First-principles data

r²SCAN predicts that NaLiZnS2 [P3m1] has a Bader volume averaged over Na sites of 9.2 Å3, a Bader volume averaged over Li sites of 3.3 Å3, a Bader volume averaged over Zn sites of 13.8 Å3 and a Bader volume averaged over S sites of 32.4 Å3.
r²SCAN predicts that MgZnSn2 [P4/mmm] has a Bader volume averaged over Mg sites of 7.3 Å3, a Bader volume averaged over Zn sites of 19.8 Å3 and a Bader volume averaged over Sn sites of 30.8 Å3.
r²SCAN gives Sr5MgAg2 [I4/mcm] a Bader volume averaged over Sr sites of 27.9 Å3, a Bader volume averaged over Mg sites of 74.8 Å3 and a Bader volume averaged over Ag sites of 46.4 Å3.
r2SCAN+U gives BaGaWO5 [C2/c] a Bader volume averaged over Ba sites of 23.4 Å3, a Bader volume averaged over Ga sites of 9.2 Å3, a Bader volume averaged over W sites of 9.7 Å3 and a Bader volume averaged over O sites of 14.5 Å3.
r²SCAN predicts that TiPdAuZn [F-43m] has a Bader volume averaged over Ti sites of 9.8 Å3, a Bader volume averaged over Pd sites of 18.6 Å3, a Bader volume averaged over Au sites of 21.3 Å3 and a Bader volume averaged over Zn sites of 12.1 Å3.
r²SCAN gives Ca5AgAu4 [P4/mmm] a Bader volume averaged over Ca sites of 14.0 Å3, a Bader volume averaged over Ag sites of 33.4 Å3 and a Bader volume averaged over Au sites of 33.6 Å3.
r²SCAN gives BaSiN2 [Pnma] a Bader volume averaged over Ba sites of 23.1 Å3, a Bader volume averaged over Si sites of 3.1 Å3 and a Bader volume averaged over N sites of 16.4 Å3.
r2SCAN+U gives Nd4Ni3O8 [I4/mmm] a Bader volume averaged over Nd sites of 15.9 Å3, a Bader volume averaged over Ni sites of 12.0 Å3 and a Bader volume averaged over O sites of 12.3 Å3.
r2SCAN+rVV10 gives K3Tl4AgCl8 [R-3m] a Bader volume averaged over K sites of 20.3 Å3, a Bader volume averaged over Tl sites of 32.0 Å3, a Bader volume averaged over Ag sites of 21.9 Å3 and a Bader volume averaged over Cl sites of 33.0 Å3.
r2SCAN+U predicts that CaCr3(P2O7)2 [P21/c] has a Bader volume averaged over Ca sites of 13.2 Å3, a Bader volume averaged over Cr sites of 10.2 Å3, a Bader volume averaged over P sites of 2.8 Å3 and a Bader volume averaged over O sites of 14.5 Å3.
r²SCAN gives Ca2Cu4InGa3 [P-4m2] a Bader volume averaged over Ca sites of 14.2 Å3, a Bader volume averaged over Cu sites of 18.2 Å3, a Bader volume averaged over In sites of 22.4 Å3 and a Bader volume averaged over Ga sites of 19.7 Å3.
r²SCAN predicts that benitoite-type TlGe3TaO9 has a Bader volume averaged over Tl sites of 32.0 Å3, a Bader volume averaged over Ge sites of 7.9 Å3, a Bader volume averaged over Ta sites of 8.9 Å3 and a Bader volume averaged over O sites of 16.4 Å3.